Relaxed structures from a DFT study of the aqueous cleavage of the Si-O bond of Si(OSiH3)F2-OSiH3 (a cluster model of SiO2) by water; 6 further explicit waters

They can include metastable forms and fragments. Learned potentials proposed many of the starting structures.

The reactants' complex (2 F, 20 H, 9 O and 3 Si atoms, singlet), relaxed in B3LYP-D4 in a continuum of water:
34
pbc="F F F"
F -0.727 2.77 -0.075
Si 0.564 2.947 0.848
F 0.542 4.515 1.18
O 1.911 2.68 0.037
Si 2.984 1.629 -0.668
O 0.402 2.19 2.243
Si 0.707 0.854 3.178
O -2.24 -0.269 0.754
O -1.532 -2.844 1.534
O 0.342 0.151 0.068
O -0.485 0.008 -2.566
O -3.089 0.225 -1.816
O 0.417 -2.607 -2.421
O 0.97 -2.529 0.314
H 2.41 1.077 -1.913
H 3.349 0.553 0.276
H 4.183 2.436 -0.991
H 1.936 0.181 2.707
H 0.891 1.339 4.564
H -0.449 -0.063 3.115
H -1.29 -0.025 0.583
H -2.542 0.32 1.462
H -1.894 -1.959 1.291
H -2.117 -3.483 1.099
H 0.682 -0.764 0.215
H 0.131 0.174 -0.893
H -0.249 0.645 -3.257
H -1.462 0.103 -2.418
H -2.908 0.039 -0.862
H -3.665 -0.496 -2.112
H 0.122 -1.678 -2.569
H 1.189 -2.721 -2.996
H 0.812 -2.655 -0.651
H 0.107 -2.742 0.738

The products' complex (2 F, 20 H, 9 O and 3 Si atoms, singlet), relaxed in B3LYP-D4 in a continuum of water:
34
pbc="F F F"
F 2.033 -3.11 0.807
Si 1.055 -1.851 0.658
F 0.538 -1.98 -0.857
O -0.191 -2.019 1.629
Si -1.129 -2.294 2.958
O -1.887 0.138 -0.397
Si -2.688 -1.133 -1.084
O 3.047 0.907 -1.335
O 1.458 2.954 -0.489
O 1.138 -0.192 -3.091
O 1.919 -0.524 0.85
O -1.615 1.073 2.132
O -0.544 1.741 -1.989
O 1.031 1.613 1.882
H -0.666 -1.433 4.068
H -0.992 -3.72 3.335
H -2.532 -1.993 2.611
H -4.119 -0.791 -1.302
H -2.083 -1.48 -2.394
H -2.617 -2.291 -0.166
H 2.491 0.551 -2.062
H 2.806 0.343 -0.572
H -1.792 0.719 1.225
H 1.812 3.844 -0.633
H 1.217 -0.432 -4.027
H 0.902 -1.014 -2.628
H 1.538 0.329 1.3
H 2.142 2.321 -0.834
H -2.191 1.848 2.219
H -1.379 0.772 -0.993
H 0.024 1.107 -2.481
H 0.093 2.277 -1.463
H 1.129 2.23 1.119
H 0.053 1.489 2.004

An intermediate (2 F, 20 H, 9 O and 3 Si atoms, singlet), relaxed in B3LYP-D4 in a continuum of water:
34
pbc="F F F"
F -0.908 -0.701 -1.412
Si -1.44 -0.176 0.21
F -1.931 0.343 1.741
O -0.897 1.367 -0.168
Si -0.31 2.006 -1.581
O -2.995 -0.596 -0.194
Si -3.721 -1.208 -1.539
O 1.905 1.129 2.549
O 0.662 -0.957 3.319
O 2.963 0.335 0.353
O 0 2.775 2.024
O -0.407 -1.28 0.907
O 1.022 -1.81 -2.94
O 1.891 -2.065 -0.38
H -1.28 1.86 -2.69
H -0.098 3.448 -1.309
H 0.989 1.401 -1.957
H -5.165 -1.334 -1.223
H -3.568 -0.302 -2.704
H -3.192 -2.55 -1.886
H 1.411 0.302 2.928
H 1.182 1.828 2.342
H 0.167 -1.124 2.468
H -0.015 -0.778 3.99
H 2.778 0.929 -0.391
H 2.598 -0.546 0.08
H -0.432 2.326 1.257
H 0.3 3.634 1.689
H 2.321 0.834 1.655
H 0.316 -1.657 0.357
H 0.269 -1.341 -2.522
H 1.493 -1.13 -3.447
H 2.364 -2.885 -0.17
H 1.727 -2.076 -1.357

An intermediate (2 F, 20 H, 9 O and 3 Si atoms, singlet), relaxed in B3LYP-D4 in a continuum of water:
34
pbc="F F F"
F 1.294 -1.438 1.172
Si 0.748 -1.363 -0.444
F 0.011 -1.312 -1.989
O 1.502 0.087 -0.669
Si 1.55 1.22 -1.864
O 1.528 -2.775 -0.796
Si 1.687 -3.717 -2.141
O -1.78 1.997 1.683
O 0.758 2.851 1.522
O 2.034 0.725 2.667
O -2.94 -0.846 -1.079
O -2.707 1.819 -0.9
O -0.851 -1.388 0.207
O -1.47 -0.557 2.502
H 0.209 1.815 -2.087
H 2.043 0.637 -3.136
H 2.485 2.28 -1.424
H 2.262 -2.945 -3.269
H 0.383 -4.292 -2.55
H 2.613 -4.819 -1.785
H -0.858 2.378 1.652
H -2.293 2.593 2.25
H 1.276 2.119 1.945
H 0.951 3.639 2.052
H 3.002 0.782 2.648
H 1.815 -0.052 2.112
H -2.918 -1.125 -2.008
H -2.905 0.152 -1.093
H -1.972 2.104 -1.464
H -2.372 1.926 0.025
H -1.694 -1.206 -0.384
H -1.047 -1.106 1.191
H -0.75 -0.597 3.151
H -1.597 0.41 2.302

An intermediate (2 F, 20 H, 9 O and 3 Si atoms, singlet), relaxed in B3LYP-D4 in a continuum of water:
34
pbc="F F F"
F 1.106 -2.838 1.09
Si -0.039 -1.698 0.631
F 0.05 -2.213 -0.923
O -1.225 -2.308 1.595
Si -1.404 -3.489 2.737
O -1.382 -0.503 0.013
Si -2.96 -0.417 0.601
O 2.926 0.215 -0.785
O 0.287 3.209 -0.871
O 1.267 -0.611 -2.902
O 0.909 -0.434 1.08
O 2.949 2.917 -1.076
O -0.773 0.943 -1.909
O 0.013 2.038 1.584
H -0.462 -3.272 3.861
H -1.172 -4.826 2.142
H -2.797 -3.396 3.229
H -3.57 0.693 -0.167
H -3.696 -1.669 0.336
H -2.956 -0.084 2.04
H 2.46 -0.068 -1.6
H 2.294 -0.01 -0.068
H 3.433 3.304 -0.33
H -0.013 4.091 -1.136
H 1.483 -0.787 -3.831
H 0.933 -1.45 -2.54
H 0.496 0.462 1.208
H 1.279 3.202 -0.968
H 2.993 1.933 -0.933
H -1.116 0.135 -0.808
H -0.04 0.478 -2.379
H -0.392 1.799 -1.584
H 0.013 2.548 0.738
H -0.891 2.103 1.925
